First-principles data

| formula | system | method | remark | result |
|---|---|---|---|---|
| an isolated pair of neutral N and Os atoms | lowest electronic state found, relative to the separate atoms | scalar-relativistic ωB97M-V | not checked against measurements | interatomic potential at 0.5 Å 795.4 eV; interatomic potential at 0.6 Å 436.8 eV; interatomic potential at 0.7 Å 241.5 eV |
| isolated neutral Sr–Ba diatomic system | lowest-energy electronic solution found, vs. two non-interacting atoms | scalar-relativistic r2SCAN | not checked against measurements | interatomic potential at 1.4 Å 67.67 eV; interatomic potential at 1.5 Å 48.38 eV; interatomic potential at 1.6 Å 34.92 eV; interatomic potential at 1.8 Å 18.44 eV; interatomic potential at 2 Å 9.618 eV; interatomic potential at 2.2 Å 4.977 eV |
| isolated neutral He–V diatomic system | lowest-energy electronic solution found, vs. two non-interacting atoms | scalar-relativistic PBE0 | not checked against measurements | interatomic potential at 0.05 Å 9300.7 eV; interatomic potential at 0.07 Å 5907.7 eV; interatomic potential at 0.1 Å 3507.9 eV; interatomic potential at 0.125 Å 2480.0 eV; interatomic potential at 0.15 Å 1847.0 eV; interatomic potential at 0.2 Å 1125.1 eV |
| an isolated pair of neutral Sr and Ru atoms | lowest electronic state found, relative to the separate atoms | scalar-relativistic Hartree-Fock | not checked against measurements | interatomic potential at 0.8 Å 512.1 eV; interatomic potential at 0.9 Å 314.6 eV; interatomic potential at 1 Å 193.4 eV; interatomic potential at 1.1 Å 120.6 eV; interatomic potential at 1.2 Å 76.37 eV; interatomic potential at 1.3 Å 48.99 eV |
| isolated neutral Ni–Sn diatomic system | lowest-energy electronic solution found, vs. two non-interacting atoms | scalar-relativistic CCSD(T) | not checked against measurements; less sure, as one determinant describes the pair poorly | interatomic potential at 2.2 Å -1.957 eV |
| isolated neutral V–Co diatomic system | lowest-energy electronic solution found, vs. two non-interacting atoms | scalar-relativistic PBE0 | not checked against measurements | interatomic potential at 0.2 Å 11391.7 eV; interatomic potential at 0.25 Å 6917.9 eV; interatomic potential at 0.3 Å 4428.4 eV; interatomic potential at 0.35 Å 2989.2 eV; interatomic potential at 0.4 Å 2113.4 eV; interatomic potential at 0.45 Å 1533.4 eV |
| isolated neutral B–V diatomic system | lowest-energy electronic solution found, vs. two non-interacting atoms | scalar-relativistic ωB97M-V | not checked against measurements | interatomic potential at 0.35 Å 733.6 eV; interatomic potential at 0.4 Å 525.6 eV; interatomic potential at 0.45 Å 389.3 eV; interatomic potential at 0.5 Å 294.4 eV; interatomic potential at 0.6 Å 169.6 eV; interatomic potential at 0.7 Å 95.66 eV |
| isolated neutral Cl–Ca diatomic system | lowest-energy electronic solution found, vs. two non-interacting atoms | scalar-relativistic CCSD(T) | not checked against measurements | interatomic potential at 0.45 Å 1050.6 eV; interatomic potential at 0.6 Å 485.7 eV; interatomic potential at 0.7 Å 318.2 eV; interatomic potential at 0.8 Å 207.1 eV; interatomic potential at 0.9 Å 132.5 eV; interatomic potential at 1 Å 85.87 eV |
| isolated neutral Tc–La diatomic system | lowest-energy electronic solution found, vs. two non-interacting atoms | scalar-relativistic Hartree-Fock | not checked against measurements | interatomic potential at 0.8 Å 662.7 eV; interatomic potential at 0.9 Å 422.1 eV; interatomic potential at 1 Å 269.1 eV; interatomic potential at 1.1 Å 169.7 eV; interatomic potential at 1.2 Å 106.5 eV; interatomic potential at 1.3 Å 66.86 eV |
| isolated neutral Na–W diatomic system | lowest-energy electronic solution found, vs. two non-interacting atoms | scalar-relativistic CCSD(T) | not checked against measurements; lacks spin-orbit coupling, which matters here; less sure, as one determinant describes the pair poorly | interatomic potential at 1.6 Å 8.844 eV; interatomic potential at 1.8 Å 3.971 eV; interatomic potential at 2 Å 1.453 eV; interatomic potential at 2.2 Å 0.082 eV; interatomic potential at 2.4 Å -0.649 eV; interatomic potential at 2.6 Å -1.000 eV |
| isolated neutral Ne–Ca diatomic system | lowest-energy electronic solution found, vs. two non-interacting atoms | scalar-relativistic r2SCAN | not checked against measurements | interatomic potential at 0.9 Å 71.04 eV; interatomic potential at 1 Å 49.05 eV; interatomic potential at 1.1 Å 34.04 eV; interatomic potential at 1.2 Å 23.24 eV; interatomic potential at 1.3 Å 15.55 eV; interatomic potential at 1.4 Å 10.24 eV |
| isolated neutral He–Ru diatomic system | lowest-energy electronic solution found, vs. two non-interacting atoms | scalar-relativistic PBE0 | not checked against measurements | interatomic potential at 0.07 Å 10362.6 eV; interatomic potential at 0.1 Å 6034.4 eV; interatomic potential at 0.125 Å 4167.6 eV; interatomic potential at 0.15 Å 3018.4 eV; interatomic potential at 0.2 Å 1766.1 eV; interatomic potential at 0.25 Å 1147.7 eV |
| isolated neutral Sc–Se diatomic system | lowest-energy electronic solution found, vs. two non-interacting atoms | scalar-relativistic PBE0 | not checked against measurements | interatomic potential at 0.6 Å 702.7 eV; interatomic potential at 0.7 Å 429.8 eV; interatomic potential at 0.8 Å 276.0 eV; interatomic potential at 0.9 Å 179.6 eV; interatomic potential at 1 Å 115.9 eV; interatomic potential at 1.1 Å 74.83 eV |
| an isolated pair of neutral F and Ru atoms | lowest electronic state found, relative to the separate atoms | scalar-relativistic ωB97M-V | not checked against measurements | interatomic potential at 1.1 Å 27.19 eV; interatomic potential at 1.2 Å 14.64 eV; interatomic potential at 1.3 Å 6.547 eV; interatomic potential at 1.4 Å 1.600 eV; interatomic potential at 1.5 Å -1.297 eV; interatomic potential at 1.6 Å -2.912 eV |
| isolated neutral Cr–Rb diatomic system | lowest-energy electronic solution found, vs. two non-interacting atoms | scalar-relativistic MP2 | not checked against measurements | interatomic potential at 0.8 Å 311.2 eV; interatomic potential at 0.9 Å 191.1 eV; interatomic potential at 1.1 Å 79.26 eV; interatomic potential at 1.2 Å 52.09 eV; interatomic potential at 1.3 Å 34.77 eV; interatomic potential at 1.4 Å 23.96 eV |
| isolated neutral Ga–Rh diatomic system | lowest-energy electronic solution found, vs. two non-interacting atoms | scalar-relativistic MP2 | not checked against measurements | interatomic potential at 0.8 Å 373.3 eV; interatomic potential at 0.9 Å 232.2 eV; interatomic potential at 1 Å 146.0 eV; interatomic potential at 1.1 Å 91.79 eV; interatomic potential at 1.2 Å 55.79 eV; interatomic potential at 1.3 Å 33.26 eV |
| isolated neutral He–Tc diatomic system | lowest-energy electronic solution found, vs. two non-interacting atoms | scalar-relativistic MP2 | not checked against measurements | interatomic potential at 1.3 Å 4.698 eV; interatomic potential at 1.4 Å 3.365 eV; interatomic potential at 1.5 Å 2.646 eV; interatomic potential at 1.6 Å 2.083 eV; interatomic potential at 1.8 Å 1.307 eV; interatomic potential at 2 Å 0.864 eV |
| an isolated pair of neutral I and Au atoms | lowest electronic state found, relative to the separate atoms | scalar-relativistic Hartree-Fock | not checked against measurements | interatomic potential at 1.5 Å 38.76 eV; interatomic potential at 1.6 Å 24.75 eV; interatomic potential at 1.8 Å 9.346 eV; interatomic potential at 2 Å 2.582 eV; interatomic potential at 2.2 Å -0.257 eV; interatomic potential at 2.4 Å -1.279 eV |
| isolated neutral Tc–Pd diatomic system | lowest-energy electronic solution found, vs. two non-interacting atoms | scalar-relativistic CCSD(T) | not checked against measurements | interatomic potential at 0.9 Å 324.2 eV; interatomic potential at 1 Å 195.4 eV; interatomic potential at 1.1 Å 119.4 eV; interatomic potential at 1.2 Å 73.21 eV; interatomic potential at 1.3 Å 44.83 eV; interatomic potential at 1.4 Å 27.36 eV |
| isolated neutral Ge–Rb diatomic system | lowest-energy electronic solution found, vs. two non-interacting atoms | scalar-relativistic CCSD(T) | not checked against measurements | interatomic potential at 0.4 Å 3610.1 eV; interatomic potential at 0.45 Å 2573.8 eV; interatomic potential at 0.5 Å 1887.5 eV; interatomic potential at 0.6 Å 1074.7 eV; interatomic potential at 0.7 Å 596.1 eV; interatomic potential at 0.8 Å 352.5 eV |
| isolated neutral Ti–Bi diatomic system | lowest-energy electronic solution found, vs. two non-interacting atoms | scalar-relativistic Hartree-Fock | not checked against measurements | interatomic potential at 0.7 Å 791.9 eV; interatomic potential at 0.8 Å 483.9 eV; interatomic potential at 0.9 Å 310.6 eV; interatomic potential at 1 Å 207.1 eV |
| isolated neutral Ge–Pt diatomic system | lowest-energy electronic solution found, vs. two non-interacting atoms | scalar-relativistic ωB97M-V | not checked against measurements | interatomic potential at 0.35 Å 8598.5 eV; interatomic potential at 0.4 Å 5881.2 eV; interatomic potential at 0.45 Å 4150.9 eV; interatomic potential at 0.5 Å 2975.4 eV; interatomic potential at 0.6 Å 1555.9 eV; interatomic potential at 0.7 Å 863.6 eV |
| isolated neutral F–Rh diatomic system | lowest-energy electronic solution found, vs. two non-interacting atoms | scalar-relativistic r2SCAN | not checked against measurements | interatomic potential at 0.2 Å 7652.7 eV; interatomic potential at 0.25 Å 4742.4 eV; interatomic potential at 0.3 Å 3084.5 eV; interatomic potential at 0.35 Å 2104.9 eV; interatomic potential at 0.4 Å 1497.8 eV; interatomic potential at 0.45 Å 1095.3 eV |
| isolated neutral Be–Cr diatomic system | lowest-energy electronic solution found, vs. two non-interacting atoms | scalar-relativistic Hartree-Fock | not checked against measurements | interatomic potential at 1.3 Å 8.884 eV; interatomic potential at 1.4 Å 6.730 eV; interatomic potential at 1.5 Å 5.150 eV; interatomic potential at 1.6 Å 3.887 eV; interatomic potential at 1.8 Å 2.037 eV; interatomic potential at 2 Å 0.937 eV |